Relaxed structures from a DFT study of an O vacancy near the interface of monoclinic ZrO2(001) on amorphous SiO2

They can include metastable forms and reference structures, such as a clean host or a free molecule. Learned potentials proposed many of the starting structures, and made any amorphous part.

A periodic cell (O177Si39Zr50), relaxed in r2SCAN:
266
Lattice="11.5549 0 0 0.1303 11.6515 0 0 0 26.6745" pbc="T T T"
O 0.546 4.133 0.004
O 10.706 1.833 0.084
O 8.383 8.799 0.105
O 3.569 11.358 0.091
O 2.879 8.567 0.179
O 6.029 4.319 0.442
O 9.627 5.723 0.432
O 0.613 9.418 0.39
O 2.811 2.26 0.479
O 5.666 7.199 0.539
O 7.553 0.29 0.603
Zr 5.808 11.445 0.697
Zr 7.836 4.446 1.108
Zr 3.834 6.862 1.095
Zr 10.207 9.262 1.169
Zr 0.853 2.275 1.255
Zr 9.217 0.867 1.389
Zr 11.606 5.714 1.432
Zr 4.759 3.186 1.453
Zr 2.451 10.163 1.568
Zr 7.003 8.024 1.666
O 1.261 0.325 1.829
O 8.396 2.691 1.881
O 3.763 4.987 1.913
O 10.765 7.523 2.019
O 6.056 9.813 1.965
O 5.5 1.408 2.408
O 10.232 10.825 2.439
O 0.895 3.858 2.516
O 7.799 6.189 2.46
O 3.347 8.45 2.603
O 1.682 6.36 2.722
O 10.939 1.758 2.77
O 8.72 8.754 2.809
O 3.921 11.003 2.805
O 6.329 3.961 2.91
O 10.368 5.172 3.148
O 3.462 2.83 3.226
O 1.201 9.782 3.217
O 8.188 0.531 3.281
O 5.825 7.544 3.347
Zr 0.252 0.029 3.715
Zr 2.62 4.688 3.694
Zr 9.578 7.009 3.744
Zr 7.226 2.3 3.756
Zr 4.916 9.407 3.779
Zr 4.019 1.058 4.047
Zr 10.946 3.43 4.141
Zr 1.779 7.989 4.121
Zr 6.374 5.685 4.154
Zr 8.725 10.408 4.167
O 1.982 0.721 4.482
O 8.958 3.031 4.566
O 4.363 5.363 4.553
O 11.325 7.573 4.608
O 6.737 10.013 4.567
O 5.899 1.319 5.082
O 1.295 3.67 5.114
O 8.268 5.979 5.126
O 10.625 10.657 5.078
O 3.667 8.312 5.178
O 11.27 1.486 5.381
O 2.087 6.133 5.404
O 9.055 8.443 5.444
O 4.44 10.801 5.388
O 6.692 3.801 5.462
O 3.621 2.102 5.922
O 10.574 4.496 5.941
O 1.368 9.093 5.899
O 5.999 6.711 6.024
O 8.337 11.451 5.962
Zr 1.614 1.753 6.344
Zr 8.564 4.088 6.409
Zr 3.972 6.402 6.404
Zr 10.952 8.684 6.4
Zr 6.325 11.047 6.375
Zr 9.991 0.43 6.753
Zr 5.356 2.774 6.763
Zr 0.778 5.109 6.808
Zr 7.754 7.407 6.817
Zr 3.126 9.728 6.77
O 2.195 11.555 7.116
O 9.098 2.283 7.222
O 4.454 4.595 7.224
O 6.812 9.216 7.191
O 11.446 6.925 7.298
O 6.246 1.071 7.719
O 10.959 10.374 7.686
O 1.657 3.399 7.751
O 8.631 5.717 7.806
O 4.028 8.036 7.805
O 0.117 1.291 8.016
O 4.83 10.602 7.992
O 7.094 3.644 8.07
O 2.472 5.963 8.069
O 9.445 8.25 8.102
O 1.981 9.358 8.522
O 8.865 0.079 8.558
O 4.274 2.446 8.587
O 11.207 4.733 8.647
O 6.685 7.077 8.722
Zr 7.983 1.893 8.986
Zr 3.348 4.255 9.036
Zr 5.713 8.883 9.014
Zr 1.109 11.204 8.956
Zr 10.314 6.575 9.142
Zr 4.729 0.61 9.351
Zr 0.152 2.927 9.433
Zr 9.445 9.92 9.405
Zr 7.155 5.254 9.489
Zr 2.508 7.623 9.495
O 2.73 0.222 9.766
O 7.456 9.584 9.819
O 5.143 4.914 9.948
O 9.72 2.421 9.983
O 0.534 7.155 9.989
O 6.625 0.857 10.324
O 11.326 10.219 10.262
O 2.024 3.207 10.372
O 9.018 5.426 10.459
O 4.437 7.805 10.452
O 0.472 1.002 10.63
O 7.403 3.321 10.619
O 5.186 10.316 10.586
O 2.856 5.65 10.682
O 9.767 7.985 10.809
O 4.342 1.645 11.149
O 2.113 8.964 11.141
O 9.023 11.082 11.191
O 11.329 3.931 11.318
Zr 2.323 1.231 11.635
O 6.752 6.201 11.604
Zr 9.279 3.667 11.685
Zr 4.746 5.978 11.704
Zr 7.114 10.56 11.692
Zr 0.103 8.357 11.776
Zr 10.68 0.016 11.909
Zr 6.169 2.232 11.871
Zr 3.858 9.568 11.967
Zr 1.567 4.647 12.092
Zr 8.47 7.116 12.485
O 7.6 8.861 12.484
O 3.048 11.258 12.456
O 5.03 3.884 12.575
O 1.475 6.969 12.61
O 11.044 9.946 12.77
O 9.692 1.687 12.928
O 7.254 0.707 12.972
O 2.566 2.938 12.963
O 4.005 7.821 13.092
O 0.686 0.653 13.243
O 7.658 3.119 13.152
O 9.437 5.005 13.176
O 5.501 10.639 13.154
O 3.3 5.482 13.331
O 10.567 7.156 13.27
Si 4.033 3.139 13.646
Si 2.716 6.969 13.645
O 4.766 1.613 13.729
O 0.48 4.861 13.709
Si 8.286 1.742 13.751
Si 10.681 5.664 14.005
Si 5.041 0.053 14.326
O 1.568 9.884 14.321
O 8.133 7.015 14.476
Si 0.829 11.366 14.549
O 4.02 3.681 15.125
O 2.256 7.455 15.124
O 3.949 11.066 15.132
O 10.874 11.118 15.141
O 8.21 1.69 15.374
O 6.139 0.245 15.484
O 10.513 5.471 15.6
Si 1.579 8.853 15.595
O 9.02 9.215 15.626
O 1.543 0.362 15.793
Si 8.306 7.761 15.883
O 11.586 8.73 16.028
Si 10.416 9.87 16.084
Si 6.903 1.375 16.336
Si 2.93 11.149 16.366
O 6.006 2.719 16.568
Si 4.63 3.594 16.608
O 6.866 7.938 16.575
O 2.447 9.632 16.736
O 4.837 5.121 17.077
Si 10.374 5.945 17.132
O 9.158 7.003 17.064
O 3.469 2.898 17.481
O 3.464 0.242 17.624
O 0.187 6.651 17.634
O 10.286 10.42 17.581
O 7.241 0.743 17.783
O 4.641 7.733 17.763
Si 6.138 8.368 17.937
O 6.331 9.965 18.038
Si 4.229 6.2 18.131
O 10.133 4.742 18.227
O 2.637 6.065 18.238
Si 3.076 1.628 18.382
O 1.499 1.585 18.688
Si 7.071 11.169 18.829
Si 1.208 6.453 18.863
Si 10.117 10.683 19.151
O 6.688 7.756 19.35
O 10.777 0.386 19.526
O 8.52 10.771 19.467
O 4.903 5.832 19.551
O 3.982 1.741 19.697
Si 10.813 4.406 19.688
O 1.328 7.812 19.714
O 0.629 5.268 19.8
Si 0.38 1.458 19.855
O 11.175 2.864 19.927
O 10.829 9.485 19.987
O 6.017 11.548 19.994
Si 6.182 6.514 20.262
O 7.391 5.457 20.375
O 1.814 10.247 20.5
Si 0.726 9.033 20.557
Si 4.819 0.848 20.745
O 9.832 4.784 20.907
O 1.176 1.042 21.224
O 3.67 0.034 21.592
O 5.75 1.847 21.585
Si 8.387 4.981 21.559
Si 2.195 11.379 21.616
O 5.681 6.92 21.759
O 0.555 8.617 22.12
O 7.784 3.583 22.18
O 5.289 4.337 22.236
Si 6.267 3.069 22.485
O 8.475 6.164 22.674
Si 5.274 5.827 22.892
O 1.7 10.775 23.06
O 3.812 6.07 23.498
Si 0.817 9.453 23.477
O 6.108 2.494 23.998
O 6.344 5.843 24.108
Si 7.824 6.525 24.142
O 10.95 9.805 24.175
O 10.328 0.662 24.371
O 0.095 2.86 24.432
O 1.734 4.844 24.353
O 7.529 8.106 24.398
O 1.55 8.553 24.597
O 8.455 10.481 24.584
O 3.623 1.408 24.671
O 10.671 5.241 24.697
Si 3.248 5.218 24.756
Si 9.976 10.862 24.9
Si 4.867 2.447 25.007
O 4.142 3.891 25.041
Si 0.398 4.33 25.05
Si 11.333 1.537 25.254
Si 7.576 9.378 25.398
Si 9.276 5.325 25.533
O 1.216 0.866 25.713
O 8.468 3.968 25.876
O 6.215 10.066 25.906
Si 2.827 1.022 26.032
O 3.27 6.089 26.08
Si 1.421 8.269 26.183
O 5.311 1.845 26.465
O 10.101 10.915 26.521
O 0.755 6.871 26.576

A periodic cell (O177Si39Zr50, charge -1, net moment 1 μB), relaxed in r2SCAN:
266
Lattice="11.5549 0 0 0.1303 11.6515 0 0 0 26.6745" pbc="T T T"
O 0.549 4.143 0.011
O 10.714 1.834 0.083
O 8.376 8.801 0.1
O 3.57 11.352 0.088
O 2.869 8.561 0.182
O 6.015 4.326 0.436
O 9.615 5.718 0.43
O 0.602 9.417 0.389
O 2.798 2.255 0.458
O 5.661 7.205 0.531
O 7.549 0.29 0.607
Zr 5.806 11.45 0.709
Zr 7.82 4.448 1.111
Zr 3.833 6.868 1.107
Zr 10.198 9.263 1.172
Zr 0.855 2.281 1.272
Zr 9.22 0.871 1.397
Zr 11.599 5.715 1.443
Zr 4.753 3.187 1.457
Zr 2.443 10.164 1.576
Zr 6.996 8.023 1.671
O 1.258 0.327 1.831
O 8.384 2.693 1.873
O 3.756 4.989 1.91
O 10.752 7.524 2.015
O 6.049 9.813 1.96
O 5.497 1.408 2.404
O 10.231 10.824 2.44
O 0.888 3.867 2.526
O 7.791 6.188 2.459
O 3.345 8.453 2.603
O 1.675 6.369 2.71
O 10.911 1.761 2.764
O 8.709 8.758 2.804
O 3.916 11.008 2.802
O 6.319 3.961 2.902
O 3.45 2.829 3.216
O 10.364 5.177 3.15
O 1.199 9.785 3.218
O 8.188 0.535 3.284
O 5.812 7.543 3.337
Zr 0.247 0.038 3.716
Zr 2.611 4.696 3.695
Zr 9.572 7.014 3.749
Zr 7.224 2.303 3.757
Zr 4.91 9.413 3.781
Zr 4.014 1.06 4.053
Zr 10.943 3.429 4.149
Zr 1.778 7.991 4.128
Zr 6.37 5.685 4.16
Zr 8.725 10.409 4.173
O 1.982 0.717 4.486
O 4.358 5.362 4.548
O 8.953 3.035 4.562
O 11.319 7.578 4.602
O 6.733 10.017 4.56
O 5.901 1.32 5.081
O 1.297 3.669 5.117
O 8.271 5.972 5.129
O 10.629 10.657 5.082
O 3.674 8.31 5.179
O 11.271 1.491 5.38
O 2.079 6.136 5.395
O 9.049 8.447 5.436
O 4.439 10.806 5.388
O 6.687 3.803 5.452
O 3.621 2.103 5.919
O 10.571 4.49 5.945
O 1.368 9.084 5.904
O 5.993 6.707 6.017
O 8.337 11.444 5.968
Zr 1.615 1.757 6.348
Zr 8.559 4.089 6.413
Zr 3.966 6.402 6.402
Zr 10.945 8.686 6.399
Zr 6.323 11.047 6.377
Zr 9.994 0.432 6.759
Zr 5.361 2.775 6.767
Zr 0.776 5.109 6.811
Zr 7.749 7.404 6.819
Zr 3.127 9.727 6.772
O 2.194 11.556 7.115
O 9.084 2.277 7.209
O 4.443 4.59 7.216
O 6.808 9.214 7.185
O 11.439 6.923 7.289
O 6.245 1.063 7.72
O 10.967 10.37 7.691
O 1.657 3.4 7.753
O 8.634 5.718 7.813
O 4.033 8.034 7.807
O 0.114 1.294 8.013
O 4.828 10.6 7.993
O 7.074 3.644 8.054
O 2.463 5.964 8.06
O 9.44 8.253 8.096
O 1.991 9.364 8.525
O 8.882 0.086 8.568
O 4.276 2.442 8.586
O 11.214 4.739 8.654
O 6.69 7.081 8.715
Zr 7.981 1.902 8.986
Zr 3.352 4.258 9.036
Zr 5.719 8.879 9.012
Zr 1.112 11.206 8.955
Zr 10.317 6.578 9.14
Zr 4.735 0.609 9.353
Zr 0.158 2.93 9.439
Zr 9.452 9.92 9.403
Zr 7.172 5.25 9.496
Zr 2.515 7.62 9.49
O 2.736 0.218 9.769
O 7.464 9.584 9.814
O 5.144 4.924 9.941
O 9.723 2.446 9.968
O 0.536 7.173 9.979
O 6.632 0.847 10.323
O 11.334 10.219 10.265
O 2.042 3.198 10.376
O 9.042 5.44 10.484
O 4.442 7.808 10.453
O 0.476 1.001 10.63
O 7.389 3.333 10.613
O 5.196 10.315 10.588
O 2.846 5.661 10.675
O 9.775 7.994 10.81
O 2.117 8.969 11.14
O 4.352 1.641 11.152
O 9.031 11.075 11.196
O 11.343 3.915 11.329
Zr 2.331 1.234 11.631
O 6.763 6.192 11.601
Zr 9.286 3.662 11.683
Zr 4.754 5.972 11.689
Zr 7.122 10.549 11.692
Zr 0.113 8.359 11.771
Zr 10.687 0.013 11.908
Zr 6.186 2.22 11.87
Zr 3.86 9.57 11.962
Zr 1.58 4.639 12.087
Zr 8.486 7.095 12.463
O 7.607 8.844 12.474
O 3.058 11.261 12.465
O 5.048 3.88 12.575
O 1.48 6.98 12.614
O 11.06 9.947 12.778
O 9.702 1.674 12.937
O 7.266 0.689 12.984
O 2.582 2.927 12.971
O 4.007 7.836 13.102
O 0.691 0.654 13.249
O 7.66 3.109 13.167
O 9.451 4.992 13.189
O 5.511 10.626 13.162
O 3.313 5.488 13.326
O 10.577 7.151 13.27
Si 4.051 3.133 13.638
Si 2.724 6.972 13.64
O 4.784 1.609 13.737
O 0.502 4.863 13.718
Si 8.294 1.732 13.752
Si 10.698 5.659 14
Si 5.051 0.048 14.324
O 1.576 9.882 14.328
O 8.137 7.006 14.471
Si 0.832 11.361 14.547
O 4.034 3.678 15.12
O 2.263 7.449 15.128
O 3.956 11.069 15.136
O 10.879 11.114 15.148
O 8.218 1.68 15.381
O 6.141 0.236 15.495
O 10.532 5.473 15.602
Si 1.587 8.847 15.594
O 9.025 9.209 15.633
O 1.542 0.356 15.799
Si 8.309 7.751 15.873
O 11.594 8.725 16.034
Si 10.422 9.863 16.083
Si 6.91 1.368 16.334
Si 2.933 11.144 16.363
O 6.013 2.714 16.577
Si 4.637 3.588 16.601
O 6.872 7.932 16.575
O 2.455 9.625 16.738
O 4.839 5.114 17.079
Si 10.379 5.943 17.128
O 9.157 6.994 17.064
O 3.473 2.893 17.475
O 3.46 0.234 17.629
O 0.185 6.654 17.646
O 10.291 10.414 17.583
O 7.247 0.74 17.787
O 4.646 7.728 17.764
Si 6.144 8.362 17.934
O 6.337 9.959 18.042
Si 4.231 6.195 18.13
O 10.139 4.74 18.228
O 2.639 6.062 18.243
Si 3.078 1.625 18.376
O 1.5 1.592 18.686
Si 7.076 11.166 18.829
Si 1.21 6.452 18.868
Si 10.121 10.68 19.15
O 6.69 7.752 19.351
O 10.78 0.385 19.526
O 8.525 10.768 19.47
O 4.904 5.827 19.55
O 3.983 1.74 19.693
Si 10.813 4.406 19.69
O 1.335 7.81 19.722
O 0.63 5.267 19.806
Si 0.383 1.458 19.853
O 11.176 2.863 19.931
O 10.834 9.485 19.99
O 6.021 11.547 19.994
Si 6.18 6.511 20.264
O 7.39 5.455 20.377
O 1.819 10.248 20.497
Si 0.731 9.033 20.561
Si 4.823 0.85 20.741
O 9.83 4.782 20.908
O 1.182 1.042 21.221
O 3.675 0.035 21.588
O 5.753 1.853 21.577
Si 8.385 4.984 21.564
Si 2.2 11.379 21.615
O 5.675 6.921 21.757
O 0.56 8.62 22.123
O 7.781 3.586 22.184
O 5.287 4.341 22.233
Si 6.263 3.072 22.488
O 8.474 6.17 22.672
Si 5.27 5.829 22.895
O 1.707 10.774 23.057
O 3.809 6.075 23.5
Si 0.817 9.458 23.482
O 6.097 2.493 23.995
O 6.345 5.843 24.103
Si 7.825 6.529 24.146
O 10.947 9.819 24.163
O 10.322 0.672 24.372
O 0.125 2.852 24.444
O 1.725 4.861 24.353
O 7.525 8.11 24.394
O 1.545 8.558 24.601
O 8.454 10.481 24.577
O 3.62 1.401 24.666
O 10.659 5.218 24.694
Si 3.241 5.225 24.761
Si 9.971 10.87 24.9
Si 4.856 2.447 25.009
O 4.131 3.891 25.024
Si 0.399 4.329 25.06
Si 11.342 1.529 25.26
Si 7.571 9.384 25.399
Si 9.268 5.316 25.535
O 1.215 0.82 25.688
O 8.448 3.968 25.868
O 6.211 10.075 25.898
Si 2.817 1.008 26.025
O 3.267 6.09 26.085
Si 1.409 8.266 26.189
O 5.306 1.851 26.464
O 10.097 10.918 26.518
O 0.734 6.87 26.564

A periodic cell (O177Si39Zr50, charge +2), relaxed in HSE06:
266
Lattice="11.5549 0 0 0.1303 11.6515 0 0 0 26.6745" pbc="T T T"
O 10.712 1.814 0.102
O 8.22 8.826 0.059
O 3.549 11.289 0.096
O 9.782 5.296 0.317
O 2.537 8.365 0.257
O 6.4 4.178 0.384
O 0.43 9.407 0.383
O 2.833 2.185 0.573
O 5.493 7.178 0.591
O 7.536 0.25 0.719
Zr 5.782 11.454 0.777
Zr 3.676 6.827 1.183
Zr 10.063 9.235 1.162
Zr 0.872 2.197 1.267
Zr 7.978 4.494 1.312
Zr 9.223 0.821 1.434
Zr 4.901 3.205 1.468
Zr 0.073 5.565 1.595
Zr 6.898 8.011 1.63
Zr 2.416 10.127 1.577
O 1.243 0.257 1.831
O 8.489 2.683 1.868
O 3.892 4.948 1.923
O 10.669 7.396 1.931
O 6.025 9.778 1.972
O 5.55 1.449 2.449
O 7.832 6.231 2.429
O 10.211 10.767 2.448
O 0.91 3.805 2.539
O 1.743 6.317 2.62
O 3.351 8.446 2.602
O 10.976 1.703 2.779
O 8.681 8.732 2.781
O 3.935 11 2.774
O 6.443 3.992 2.887
O 10.359 5.104 3.101
O 3.552 2.837 3.237
O 1.221 9.755 3.219
O 8.238 0.546 3.331
O 5.852 7.545 3.378
Zr 2.68 4.622 3.714
Zr 9.562 7.028 3.74
Zr 0.395 11.641 3.735
Zr 7.243 2.276 3.795
Zr 4.921 9.407 3.794
Zr 4.027 1.04 4.072
Zr 10.972 3.339 4.201
Zr 6.367 5.706 4.203
Zr 1.793 7.976 4.164
Zr 8.723 10.39 4.189
O 1.986 0.733 4.456
O 11.331 7.565 4.54
O 6.733 10.033 4.549
O 8.974 3.026 4.56
O 4.377 5.345 4.556
O 5.914 1.313 5.087
O 1.329 3.654 5.109
O 8.273 5.982 5.093
O 10.63 10.654 5.075
O 3.672 8.31 5.175
O 11.287 1.48 5.379
O 6.708 3.783 5.446
O 2.102 6.117 5.356
O 9.074 8.43 5.405
O 4.448 10.796 5.371
O 3.636 2.067 5.919
O 10.591 4.463 5.918
O 1.373 9.057 5.88
O 6.003 6.678 6.032
O 8.346 11.405 5.972
Zr 1.634 1.735 6.359
Zr 8.572 4.071 6.411
Zr 3.966 6.391 6.419
Zr 10.953 8.674 6.394
Zr 6.33 11.036 6.382
Zr 9.991 0.415 6.776
Zr 5.366 2.768 6.779
Zr 0.783 5.096 6.818
Zr 7.759 7.405 6.831
Zr 3.137 9.721 6.785
O 2.187 11.532 7.082
O 9.087 2.264 7.194
O 4.448 4.582 7.2
O 11.436 6.909 7.247
O 6.802 9.197 7.162
O 6.239 1.054 7.708
O 1.657 3.379 7.736
O 10.959 10.348 7.665
O 8.626 5.707 7.766
O 4.026 8.02 7.788
O 0.126 1.271 7.999
O 7.105 3.63 8.046
O 2.476 5.946 8.031
O 4.834 10.585 7.971
O 9.448 8.239 8.065
O 1.998 9.361 8.499
O 8.889 0.079 8.551
O 4.293 2.451 8.572
O 11.226 4.731 8.611
O 6.709 7.081 8.699
Zr 1.114 11.198 8.949
Zr 7.987 1.885 8.981
Zr 3.355 4.251 9.028
Zr 5.722 8.876 9.008
Zr 10.314 6.564 9.123
Zr 4.725 0.608 9.349
Zr 0.152 2.922 9.432
Zr 9.444 9.904 9.411
Zr 7.158 5.25 9.48
Zr 2.506 7.621 9.496
O 2.725 0.251 9.719
O 7.451 9.604 9.785
O 9.718 2.432 9.941
O 5.145 4.926 9.916
O 0.531 7.155 9.944
O 11.326 10.236 10.229
O 6.621 0.872 10.304
O 2.024 3.222 10.351
O 9.026 5.397 10.386
O 4.444 7.813 10.418
O 0.48 1.006 10.614
O 7.407 3.32 10.589
O 2.863 5.656 10.648
O 5.188 10.317 10.56
O 9.775 7.981 10.76
O 4.342 1.64 11.119
O 2.12 8.933 11.106
O 9.029 11.058 11.175
O 11.326 3.922 11.277
Zr 2.328 1.24 11.618
O 6.755 6.202 11.57
Zr 9.278 3.666 11.655
Zr 4.748 5.98 11.676
Zr 11.645 8.34 11.746
Zr 7.109 10.579 11.671
Zr 10.691 0.005 11.894
Zr 6.162 2.244 11.855
Zr 3.861 9.567 11.939
Zr 1.562 4.649 12.073
O 7.572 8.876 12.446
O 3.017 11.24 12.372
O 5.031 3.908 12.532
Zr 8.427 7.138 12.532
O 1.452 6.951 12.576
O 11.065 9.93 12.718
O 7.242 0.717 12.933
O 9.68 1.678 12.88
O 2.576 2.953 12.939
O 3.991 7.803 13.033
O 7.667 3.115 13.103
O 9.402 5.03 13.119
O 5.472 10.669 13.122
O 0.676 0.643 13.225
O 10.529 7.163 13.245
O 3.284 5.478 13.286
Si 4.04 3.186 13.629
O 0.441 4.856 13.649
Si 2.701 6.967 13.606
O 4.781 1.659 13.685
Si 8.283 1.741 13.719
Si 10.651 5.663 13.965
Si 5.033 0.096 14.295
O 1.563 9.895 14.298
O 8.053 7.045 14.484
Si 0.803 11.359 14.537
O 4.068 3.741 15.103
O 2.251 7.469 15.075
O 10.84 11.092 15.092
O 3.906 11.184 15.092
O 8.196 1.7 15.338
O 6.131 0.269 15.448
O 10.484 5.457 15.553
Si 1.596 8.87 15.572
O 9.036 9.171 15.635
O 1.48 0.348 15.802
Si 8.267 7.756 15.916
O 11.617 8.761 16.048
Si 10.414 9.865 16.078
Si 6.894 1.391 16.313
Si 2.908 11.179 16.347
O 6.009 2.739 16.553
Si 4.634 3.611 16.607
O 6.864 7.987 16.659
O 2.502 9.635 16.683
O 9.105 6.931 17.048
Si 10.338 5.899 17.095
O 4.822 5.111 17.163
O 3.457 2.884 17.427
O 3.406 0.252 17.63
O 0.133 6.625 17.602
O 10.257 10.448 17.557
O 7.209 0.747 17.756
O 4.612 7.727 17.779
Si 6.086 8.394 18.001
O 6.257 9.992 18.119
O 10.11 4.69 18.182
O 2.576 6.075 18.224
Si 4.17 6.21 18.17
Si 3.044 1.652 18.366
O 1.47 1.652 18.684
Si 1.144 6.457 18.841
Si 7.038 11.212 18.843
Si 10.085 10.726 19.122
O 6.578 7.796 19.446
O 10.75 0.425 19.483
O 8.495 10.81 19.453
O 4.759 5.902 19.645
O 3.948 1.775 19.685
Si 10.756 4.407 19.664
O 1.256 7.822 19.685
Si 0.347 1.489 19.837
O 0.551 5.295 19.797
O 5.901 0.005 20.03
O 11.136 2.885 19.967
O 10.794 9.535 19.968
Si 6.052 6.556 20.342
O 7.239 5.469 20.411
Si 0.678 9.05 20.524
O 1.797 10.235 20.504
Si 4.78 0.909 20.754
O 9.724 4.8 20.842
O 1.136 1.04 21.201
Si 8.314 5.047 21.53
O 3.631 0.068 21.587
O 5.65 1.937 21.643
Si 2.161 11.391 21.592
O 5.618 6.925 21.882
O 0.475 8.637 22.092
O 7.711 3.693 22.252
O 5.196 4.377 22.465
Si 6.214 3.119 22.556
O 8.49 6.324 22.556
O 1.63 10.796 23.044
Si 5.319 5.872 23.078
Si 0.733 9.487 23.427
O 3.976 6.16 23.905
Si 7.829 6.86 23.93
O 6.113 2.514 24.074
O 6.556 5.886 24.151
O 7.248 8.344 24.213
O 10.866 9.792 24.174
O 1.978 4.533 24.31
O 10.315 0.637 24.411
O 0.151 2.737 24.426
O 10.964 5.155 24.545
O 1.456 8.582 24.572
O 8.376 10.567 24.594
O 3.622 1.483 24.751
Si 9.908 10.855 24.913
Si 0.596 4.159 25.006
Si 3.302 5.162 24.976
O 9.017 6.804 25.048
Si 4.902 2.453 25.11
Si 11.349 1.461 25.291
O 4.293 3.935 25.415
Si 7.434 9.485 25.354
Si 10.286 6.08 25.646
O 1.229 0.828 25.794
O 6.109 10.183 25.915
Si 2.846 0.993 26.088
Si 1.135 8.287 26.111
O 11.592 6.996 26.224
O 2.849 5.968 26.274
O 5.342 1.801 26.543
O 10.008 10.893 26.541
O 0.657 4.114 26.661
